Relaxed structures from a DFT study of atomic O adsorbed on Si-terminated Mo3Si(110) precovered with 17.0 O per nm²

They can include metastable forms and reference structures, such as a clean host or a free molecule. Learned potentials proposed many of the starting structures, and made any amorphous part.

A slab (Mo48O24Si24), relaxed in rev-vdW-DF2 with the first 32 atoms held:
96
Lattice="11.9807 0 0 -3.9936 11.2955 0 0 0 22.5" pbc="T T F"
Si 5.99 0 6
Si 9.984 1.412 6
Si 1.997 2.824 6
Si 5.99 4.236 6
Si -1.997 5.648 6
Si 1.997 7.06 6
Si 5.99 8.472 6
Si -1.997 9.884 6
Mo 0.499 0.706 6.865
Mo 3.494 0.706 6.865
Mo -0.499 3.53 6.865
Mo 8.486 3.53 6.865
Mo 4.493 6.354 6.865
Mo 7.488 6.354 6.865
Mo 0.499 9.178 6.865
Mo 3.494 9.178 6.865
Mo 7.987 0.706 7.729
Mo 5.99 2.118 7.729
Mo 3.994 3.53 7.729
Mo 1.997 4.942 7.729
Mo 0 6.354 7.729
Mo -1.997 7.766 7.729
Mo 7.987 9.178 7.729
Mo 5.99 10.589 7.729
Mo 1.498 2.118 8.594
Mo 10.483 2.118 8.594
Mo 6.489 4.942 8.594
Mo 9.485 4.942 8.594
Mo 2.496 7.766 8.594
Mo 5.491 7.766 8.594
Mo -1.498 10.589 8.594
Mo 1.498 10.589 8.594
Si 8.001 2.857 9.424
Si 0.042 4.336 9.406
Si 3.938 5.627 9.411
Si 0.019 8.504 9.431
Si 4.005 9.927 9.359
Si -3.967 11.246 9.421
Si 3.978 1.417 9.452
Si 8.018 7.054 9.46
Mo 9.483 0.662 10.338
Mo -1.436 6.444 10.289
Mo 6.452 9.225 10.337
Mo 6.565 0.775 10.402
Mo 5.475 3.521 10.371
Mo 2.519 3.557 10.441
Mo -2.589 9.13 10.427
Mo 1.523 6.23 10.651
Mo 0.004 2.12 10.935
Mo 3.993 7.828 10.932
Mo 6.015 6.326 11.023
Mo 2.021 9.185 11.044
Mo 10.085 3.589 11.173
Mo 8.009 4.998 11.296
Mo -0.125 10.582 11.268
Mo 1.908 0.622 11.35
Mo 4.268 2.052 12.04
Mo 7.828 2.3 12.008
Mo -0.238 7.904 12.01
Mo 7.343 10.752 12.006
O 1.153 3.482 12.135
Mo 3.877 5.157 12.086
O 2.684 10.789 12.097
Mo 8.196 7.726 12.313
Mo 4.633 10.922 12.457
Si -1.671 5.967 12.755
O -0.871 4.529 12.873
O 4.574 0.207 13.031
O 6.368 6.92 13.007
O 3.985 7.267 13.007
O 1.594 8.765 13.025
O 9.515 2.771 13.064
O 7.248 4 13.138
O 8.73 5.901 13.119
Si 5.523 8.389 13.056
O -0.665 9.591 13.104
Si 6.073 0.82 13.217
O 2.563 1.672 13.154
Si 10.821 1.758 13.188
Mo 0.954 5.365 13.233
Si 2.354 7.355 13.205
Si -2.274 9.52 13.185
O -2.895 11.025 13.174
Si 5.659 3.793 13.325
O 7.062 9.136 13.264
O 10.225 0.278 13.601
Si 1.435 2.717 13.637
O -0.533 6.742 13.722
O 7.609 0.953 13.77
O 4.649 4.893 13.917
O 4.652 9.484 13.896
O 5.358 2.272 13.971
O -2.788 8.285 14.067
O 0.027 2.162 14.261
O 1.869 4.056 14.415
O 1.9 6.536 14.514

A slab (Mo48O24Si24), relaxed in rev-vdW-DF2 with the first 32 atoms held:
96
Lattice="11.9807 0 0 -3.9936 11.2955 0 0 0 22.5" pbc="T T F"
Si 5.99 0 6
Si 9.984 1.412 6
Si 1.997 2.824 6
Si 5.99 4.236 6
Si -1.997 5.648 6
Si 1.997 7.06 6
Si 5.99 8.472 6
Si -1.997 9.884 6
Mo 0.499 0.706 6.865
Mo 3.494 0.706 6.865
Mo -0.499 3.53 6.865
Mo 8.486 3.53 6.865
Mo 4.493 6.354 6.865
Mo 7.488 6.354 6.865
Mo 0.499 9.178 6.865
Mo 3.494 9.178 6.865
Mo 7.987 0.706 7.729
Mo 5.99 2.118 7.729
Mo 3.994 3.53 7.729
Mo 1.997 4.942 7.729
Mo 0 6.354 7.729
Mo -1.997 7.766 7.729
Mo 7.987 9.178 7.729
Mo 5.99 10.589 7.729
Mo 1.498 2.118 8.594
Mo 10.483 2.118 8.594
Mo 6.489 4.942 8.594
Mo 9.485 4.942 8.594
Mo 2.496 7.766 8.594
Mo 5.491 7.766 8.594
Mo -1.498 10.589 8.594
Mo 1.498 10.589 8.594
Si 0.006 0.043 9.434
Si 4.024 1.501 9.387
Si 7.941 2.807 9.398
Si 0.02 4.246 9.448
Si 4.001 5.654 9.421
Si 8.01 7.091 9.408
Si 0.002 8.434 9.412
Si 4.015 9.898 9.448
Mo 2.517 3.607 10.282
Mo 6.559 9.245 10.321
Mo 9.454 0.689 10.419
Mo 6.546 0.789 10.431
Mo -1.452 6.426 10.388
Mo 1.466 6.365 10.41
Mo -2.516 9.133 10.367
Mo 5.473 3.411 10.7
Mo 7.977 4.941 10.924
Mo 0.005 10.603 10.926
Mo 9.999 3.507 11.025
Mo 5.974 6.391 11.067
Mo 2.04 9.229 11.084
Mo 2.051 0.724 11.162
Mo -0.026 2.112 11.298
Mo 3.919 7.781 11.278
Mo 3.581 5.099 12.024
O 5.166 0.602 12.084
Mo 7.854 2.344 12.106
Mo -0.346 8.232 12.086
Mo 4.365 10.455 12.137
Mo 7.746 10.651 12.064
Mo 0.289 4.757 12.171
O -1.018 6.31 12.43
O 7.002 7.306 12.634
Mo 8.814 8.159 12.568
O 3.135 1.663 12.815
Si 2.298 3.084 12.765
Si 6.268 8.776 12.932
O 10.422 4.121 13.034
O 5.295 5.83 12.965
O 11.204 1.115 13.13
Mo 4.947 2.507 13.128
O 0.729 2.976 13.126
Si 6.309 4.557 13.082
O 7.957 4.643 13.103
Si 9.504 5.505 13.098
O 3.1 6.83 13.103
O 4.677 8.586 13.106
O 2.522 9.981 13.093
O -2.52 11.286 13.067
Si -1.14 10.389 13.267
Si 9.62 0.996 13.434
Si 1.511 6.754 13.382
Si 1.533 11.154 13.589
O 3.409 3.875 13.725
O -1.684 8.902 13.679
O 0.743 8.095 13.783
O 7.522 9.41 13.809
O 8.721 2.258 13.866
O 0.902 5.406 14.016
O 5.077 10.898 14.02
O 9.13 6.697 14.081
O 6.096 1.239 14.204
O 0.078 10.828 14.286
O 5.869 3.696 14.377

A slab (Mo48O24Si24), relaxed in rev-vdW-DF2 with the first 32 atoms held:
96
Lattice="11.9807 0 0 -3.9936 11.2955 0 0 0 22.5" pbc="T T F"
Si 5.99 0 6
Si 9.984 1.412 6
Si 1.997 2.824 6
Si 5.99 4.236 6
Si -1.997 5.648 6
Si 1.997 7.06 6
Si 5.99 8.472 6
Si -1.997 9.884 6
Mo 0.499 0.706 6.865
Mo 3.494 0.706 6.865
Mo -0.499 3.53 6.865
Mo 8.486 3.53 6.865
Mo 4.493 6.354 6.865
Mo 7.488 6.354 6.865
Mo 0.499 9.178 6.865
Mo 3.494 9.178 6.865
Mo 7.987 0.706 7.729
Mo 5.99 2.118 7.729
Mo 3.994 3.53 7.729
Mo 1.997 4.942 7.729
Mo 0 6.354 7.729
Mo -1.997 7.766 7.729
Mo 7.987 9.178 7.729
Mo 5.99 10.589 7.729
Mo 1.498 2.118 8.594
Mo 10.483 2.118 8.594
Mo 6.489 4.942 8.594
Mo 9.485 4.942 8.594
Mo 2.496 7.766 8.594
Mo 5.491 7.766 8.594
Mo -1.498 10.589 8.594
Mo 1.498 10.589 8.594
Si 7.986 2.767 9.327
Si 0.02 4.261 9.436
Si 7.981 7.12 9.434
Si -0.027 8.436 9.428
Si 4.021 9.861 9.437
Si 11.934 0.048 9.454
Si 4.008 1.475 9.461
Si 4.007 5.661 9.492
Mo 9.397 0.714 10.412
Mo 6.5 0.756 10.361
Mo 2.553 3.599 10.442
Mo -1.49 6.48 10.364
Mo -2.563 9.163 10.356
Mo 6.517 9.209 10.387
Mo 5.479 3.423 10.491
Mo 1.448 6.343 10.457
Mo 8.01 4.895 10.757
Mo 2.007 0.723 11.044
Mo 1.961 9.163 10.986
Mo -0.032 10.576 11.005
Mo 10.007 3.559 11.109
Mo 5.997 6.334 11.229
Mo 0.048 2.298 11.284
Mo 4.024 7.702 11.336
Mo 4.265 10.324 11.992
Mo 7.676 10.78 12.038
O 7.052 3.615 12.097
Mo 0.245 4.961 12.142
Mo 4.451 1.794 12.234
O 9.053 2.037 12.237
Mo 3.633 5.067 12.183
Mo -0.671 8.034 12.162
O 7.906 6.092 12.399
Mo 8.704 7.996 12.456
Mo 7.081 1.576 12.613
O 2.613 9.592 12.903
O 1.382 0.188 13.01
O 11.272 1.373 12.981
O 10.151 4.344 13.033
O 0.777 3.183 13.126
O 5.506 5.454 13.131
O 3.184 6.902 13.134
O 4.926 8.665 13.137
Si 9.792 0.697 13.188
Si 1.545 6.995 13.186
Si 2.397 3.097 13.298
Si -1.281 10.584 13.329
O 5.637 0.478 13.435
Si 6.474 9.021 13.445
Si 1.108 10.138 13.449
O -1.936 9.08 13.503
Si 6.468 4.219 13.606
Si 9.031 5.407 13.577
O 8.278 0.331 13.778
O 3.169 1.783 13.82
O -2.156 6.781 13.81
O 0.817 8.357 13.823
O 0.732 5.759 13.884
O 5.797 2.803 13.97
O 3.078 4.419 13.954
O 6.627 10.608 13.992
O 7.439 7.984 14.152
O 7.844 4.632 14.434
O -0.147 10.541 14.516

A slab (Mo48O24Si24), relaxed in rev-vdW-DF2 with the first 32 atoms held:
96
Lattice="11.9807 0 0 -3.9936 11.2955 0 0 0 22.5" pbc="T T F"
Si 5.99 0 6
Si 9.984 1.412 6
Si 1.997 2.824 6
Si 5.99 4.236 6
Si -1.997 5.648 6
Si 1.997 7.06 6
Si 5.99 8.472 6
Si -1.997 9.884 6
Mo 0.499 0.706 6.865
Mo 3.494 0.706 6.865
Mo -0.499 3.53 6.865
Mo 8.486 3.53 6.865
Mo 4.493 6.354 6.865
Mo 7.488 6.354 6.865
Mo 0.499 9.178 6.865
Mo 3.494 9.178 6.865
Mo 7.987 0.706 7.729
Mo 5.99 2.118 7.729
Mo 3.994 3.53 7.729
Mo 1.997 4.942 7.729
Mo 0 6.354 7.729
Mo -1.997 7.766 7.729
Mo 7.987 9.178 7.729
Mo 5.99 10.589 7.729
Mo 1.498 2.118 8.594
Mo 10.483 2.118 8.594
Mo 6.489 4.942 8.594
Mo 9.485 4.942 8.594
Mo 2.496 7.766 8.594
Mo 5.491 7.766 8.594
Mo -1.498 10.589 8.594
Mo 1.498 10.589 8.594
Si 7.992 2.757 9.337
Si 0.003 4.248 9.424
Si 7.979 7.122 9.419
Si -0.041 8.454 9.382
Si 4.006 9.871 9.438
Si 0.017 0.054 9.507
Si 3.981 1.466 9.459
Si 4.032 5.66 9.463
Mo 1.453 6.336 10.335
Mo -1.499 6.475 10.328
Mo 9.419 0.71 10.412
Mo 6.503 0.757 10.38
Mo 2.554 3.618 10.423
Mo -2.582 9.134 10.429
Mo 6.531 9.205 10.373
Mo 5.498 3.43 10.456
Mo 7.996 4.897 10.766
Mo 1.907 9.122 11.04
Mo -0.056 10.566 10.982
Mo 10.005 3.573 11.126
Mo 6.008 6.342 11.2
Mo 4.019 7.739 11.248
Mo 2.072 0.774 11.344
Mo 0.034 2.349 11.342
Mo 0.214 5.129 12.036
Mo -0.454 7.887 12.036
Mo 4.268 10.357 11.979
O 7.02 3.613 12.108
Mo 3.578 5.171 12.144
Mo 7.687 10.707 12.075
Mo 4.554 1.849 12.157
O 9.093 2.037 12.253
O 7.895 6.109 12.4
Mo 7.121 1.571 12.633
Mo 8.751 7.952 12.662
O 2.574 9.701 12.855
O 11.346 1.333 13.008
O 9.998 4.376 13.023
Si 2.2 3.279 13.07
O 5.442 5.511 13.089
O 3.112 6.975 13.1
O 4.902 8.668 13.091
O -2.625 11.157 13.14
Si 9.835 0.69 13.195
O 0.575 3.408 13.177
O 2.793 1.777 13.253
Si -1.218 10.311 13.268
Si 6.441 9.014 13.447
Si 1.672 7.628 13.489
O 5.704 0.532 13.58
Si 6.31 4.21 13.563
O 0.431 6.532 13.572
O -1.672 8.766 13.599
Si 8.867 5.338 13.696
O 8.319 0.335 13.8
O 5.529 2.852 13.883
O 2.993 4.424 13.904
Si 1.291 10.249 13.873
O 6.62 10.589 14.014
O 9.527 6.671 14.199
O 7.35 7.963 14.21
O 7.642 4.54 14.463
O -0.204 10.636 14.51
O 1.499 8.763 14.685

A slab (Mo48O24Si24), relaxed in rev-vdW-DF2 with the first 32 atoms held:
96
Lattice="11.9807 0 0 -3.9936 11.2955 0 0 0 22.5" pbc="T T F"
Si 5.99 0 6
Si 9.984 1.412 6
Si 1.997 2.824 6
Si 5.99 4.236 6
Si -1.997 5.648 6
Si 1.997 7.06 6
Si 5.99 8.472 6
Si -1.997 9.884 6
Mo 0.499 0.706 6.865
Mo 3.494 0.706 6.865
Mo -0.499 3.53 6.865
Mo 8.486 3.53 6.865
Mo 4.493 6.354 6.865
Mo 7.488 6.354 6.865
Mo 0.499 9.178 6.865
Mo 3.494 9.178 6.865
Mo 7.987 0.706 7.729
Mo 5.99 2.118 7.729
Mo 3.994 3.53 7.729
Mo 1.997 4.942 7.729
Mo 0 6.354 7.729
Mo -1.997 7.766 7.729
Mo 7.987 9.178 7.729
Mo 5.99 10.589 7.729
Mo 1.498 2.118 8.594
Mo 10.483 2.118 8.594
Mo 6.489 4.942 8.594
Mo 9.485 4.942 8.594
Mo 2.496 7.766 8.594
Mo 5.491 7.766 8.594
Mo -1.498 10.589 8.594
Mo 1.498 10.589 8.594
Si 3.99 1.48 9.417
Si 7.98 2.715 9.369
Si -0.017 4.251 9.425
Si 7.98 7.108 9.424
Si -0.038 8.443 9.384
Si 4.009 9.878 9.437
Si 0.017 0.054 9.501
Si 4.028 5.683 9.459
Mo 1.433 6.348 10.328
Mo -1.508 6.457 10.344
Mo 9.419 0.688 10.426
Mo 5.469 3.471 10.406
Mo 2.517 3.663 10.391
Mo -2.56 9.109 10.43
Mo 6.561 9.19 10.378
Mo 6.501 0.776 10.463
Mo 7.976 4.864 10.782
Mo -0.056 10.568 10.921
Mo 1.895 9.124 11.057
Mo 9.981 3.532 11.168
Mo 6.021 6.337 11.206
Mo 3.986 7.783 11.231
Mo 2.113 0.781 11.304
Mo 0.031 2.364 11.332
Mo 0.223 5.145 12.049
Mo -0.442 7.876 12.042
Mo 4.16 10.393 12.01
Mo 4.61 1.918 12.052
O 7.002 3.55 12.143
Mo 3.551 5.222 12.114
Mo 7.785 10.675 12.054
O 9.052 1.967 12.313
O 7.882 6.092 12.409
Mo 8.789 7.936 12.673
O 2.352 9.917 12.871
O 11.424 1.326 12.999
Si 2.206 3.314 13.022
Si 9.931 0.658 13.118
Mo 7.097 1.549 13.136
O 2.84 1.81 13.105
O 9.929 4.33 13.059
O 5.402 5.494 13.091
O 3.095 7.024 13.101
O 4.875 8.714 13.059
O -2.528 11.149 13.119
O 0.586 3.417 13.183
Si -1.124 10.276 13.191
Si 6.448 8.986 13.37
Si 6.272 4.193 13.529
Si 1.667 7.684 13.545
O 0.441 6.562 13.589
O -1.623 8.768 13.634
Si 8.82 5.32 13.718
O 8.479 0.212 13.788
O 5.508 2.758 13.816
O 3.017 4.419 13.885
O 6.715 10.548 13.935
O 9.504 6.644 14.225
O 7.315 7.925 14.167
Si 1.566 10.335 14.298
O -0.028 10.705 14.327
O 7.571 4.519 14.48
O 6.283 0.437 14.639
O 1.658 8.739 14.837

A slab (Mo48O24Si24), relaxed in rev-vdW-DF2 with the first 32 atoms held:
96
Lattice="11.9807 0 0 -3.9936 11.2955 0 0 0 22.5" pbc="T T F"
Si 5.99 0 6
Si 9.984 1.412 6
Si 1.997 2.824 6
Si 5.99 4.236 6
Si -1.997 5.648 6
Si 1.997 7.06 6
Si 5.99 8.472 6
Si -1.997 9.884 6
Mo 0.499 0.706 6.865
Mo 3.494 0.706 6.865
Mo -0.499 3.53 6.865
Mo 8.486 3.53 6.865
Mo 4.493 6.354 6.865
Mo 7.488 6.354 6.865
Mo 0.499 9.178 6.865
Mo 3.494 9.178 6.865
Mo 7.987 0.706 7.729
Mo 5.99 2.118 7.729
Mo 3.994 3.53 7.729
Mo 1.997 4.942 7.729
Mo 0 6.354 7.729
Mo -1.997 7.766 7.729
Mo 7.987 9.178 7.729
Mo 5.99 10.589 7.729
Mo 1.498 2.118 8.594
Mo 10.483 2.118 8.594
Mo 6.489 4.942 8.594
Mo 9.485 4.942 8.594
Mo 2.496 7.766 8.594
Mo 5.491 7.766 8.594
Mo -1.498 10.589 8.594
Mo 1.498 10.589 8.594
Si 7.995 2.855 9.422
Si 0.039 4.343 9.397
Si 3.941 5.622 9.41
Si 8.012 7.045 9.44
Si 0.024 8.486 9.442
Si 4.027 9.902 9.368
Si -3.967 11.267 9.377
Si 3.985 1.415 9.457
Mo 9.44 0.672 10.317
Mo -1.466 6.438 10.309
Mo 6.557 0.749 10.403
Mo 5.492 3.497 10.373
Mo 2.551 3.572 10.44
Mo -2.553 9.158 10.392
Mo 6.526 9.227 10.358
Mo 1.494 6.226 10.688
Mo 0.008 2.162 10.918
Mo 3.968 7.806 10.929
Mo 6.015 6.303 11.023
Mo 2.013 9.19 11.044
Mo 10.086 3.584 11.169
Mo 1.984 0.665 11.33
Mo 7.992 4.968 11.31
Mo -0.132 10.566 11.312
Mo 7.447 11.012 11.898
Mo 7.819 2.267 12.013
Mo -0.303 7.907 12.039
Mo 4.307 2.035 12.06
O 1.172 3.478 12.126
Mo 3.892 5.144 12.091
O 2.712 10.771 12.118
Mo 8.238 7.596 12.201
O 6.912 9.115 12.463
Mo 4.657 10.931 12.458
Si -1.671 5.914 12.759
O -0.854 4.492 12.896
Si 5.446 8.283 13.01
O 1.543 8.779 13.023
O 4.588 0.168 13.072
O 9.508 2.764 13.072
O 7.26 3.978 13.139
O 6.412 6.923 13.058
O 3.969 7.255 13.053
Si 2.322 7.368 13.139
Si -2.373 9.514 13.146
O 2.592 1.682 13.163
Si 10.827 1.794 13.227
Mo 0.942 5.369 13.223
O 8.745 5.86 13.162
O -0.757 9.558 13.177
O -2.894 11.06 13.161
Si 6.085 0.789 13.25
Si 5.672 3.765 13.336
O 10.29 0.268 13.569
Si 1.466 2.73 13.636
O -0.577 6.727 13.741
O 7.63 0.918 13.792
O 4.671 4.876 13.918
O 4.848 9.469 13.919
O 5.381 2.247 14.005
O 8.839 8.403 14.017
O 0.052 2.19 14.271
O 1.898 4.077 14.398
O 1.878 6.557 14.466

A slab (Mo48O23Si24), relaxed in rev-vdW-DF2 with the first 32 atoms held:
95
Lattice="11.9807 0 0 -3.9936 11.2955 0 0 0 22.5" pbc="T T F"
Si 5.99 0 6
Si 9.984 1.412 6
Si 1.997 2.824 6
Si 5.99 4.236 6
Si -1.997 5.648 6
Si 1.997 7.06 6
Si 5.99 8.472 6
Si -1.997 9.884 6
Mo 0.499 0.706 6.865
Mo 3.494 0.706 6.865
Mo -0.499 3.53 6.865
Mo 8.486 3.53 6.865
Mo 4.493 6.354 6.865
Mo 7.488 6.354 6.865
Mo 0.499 9.178 6.865
Mo 3.494 9.178 6.865
Mo 7.987 0.706 7.729
Mo 5.99 2.118 7.729
Mo 3.994 3.53 7.729
Mo 1.997 4.942 7.729
Mo 0 6.354 7.729
Mo -1.997 7.766 7.729
Mo 7.987 9.178 7.729
Mo 5.99 10.589 7.729
Mo 1.498 2.118 8.594
Mo 10.483 2.118 8.594
Mo 6.489 4.942 8.594
Mo 9.485 4.942 8.594
Mo 2.496 7.766 8.594
Mo 5.491 7.766 8.594
Mo -1.498 10.589 8.594
Mo 1.498 10.589 8.594
Si 7.98 2.76 9.336
Si 4.017 1.492 9.442
Si 0.026 4.254 9.438
Si 7.976 7.12 9.433
Si -0.019 8.424 9.399
Si 4.02 9.863 9.445
Si 11.932 0.057 9.463
Si 4.022 5.66 9.499
Mo -1.49 6.463 10.34
Mo 9.383 0.72 10.422
Mo 6.508 0.755 10.384
Mo -2.541 9.193 10.359
Mo 6.514 9.218 10.389
Mo 5.493 3.405 10.519
Mo 2.575 3.605 10.453
Mo 1.464 6.327 10.459
Mo 7.997 4.882 10.774
Mo -0.021 10.567 10.928
Mo 2.038 0.728 11.043
Mo 1.955 9.157 10.987
Mo 10.004 3.553 11.123
Mo 0.041 2.294 11.279
Mo 6.015 6.341 11.253
Mo 4.034 7.708 11.343
Mo 4.229 10.334 12.016
Mo 7.68 10.802 12.045
O 7.048 3.605 12.142
Mo 0.259 4.93 12.14
Mo -0.688 7.947 12.092
Mo 4.383 1.677 12.218
Mo 3.682 5.08 12.191
O 9.015 2.05 12.289
O 7.995 6.143 12.388
Mo 8.744 8.094 12.435
Mo 7.021 1.57 12.702
O 2.56 9.601 12.902
O 1.419 0.19 12.984
O 11.256 1.376 12.978
O 10.22 4.46 13.02
O 0.807 3.157 13.133
O 3.204 6.907 13.143
Si -1.664 10.115 13.112
Si 9.764 0.707 13.201
O 5.572 5.44 13.163
Si 1.561 6.951 13.178
O 4.926 8.673 13.158
Si 2.429 3.11 13.286
Si 0.973 10.102 13.361
O 5.511 0.439 13.527
Si 6.471 9.047 13.455
Si 9.124 5.55 13.565
Si 6.583 4.248 13.687
O 8.252 0.323 13.809
O 3.233 1.815 13.813
O -2.04 6.956 13.757
O 0.782 8.3 13.767
O 3.133 4.42 13.947
O 0.775 5.711 13.893
O 6.613 10.631 14.008
O 7.489 8.046 14.148
O 6.062 2.821 14.196
O -0.475 10.326 14.24
O 7.969 4.774 14.454
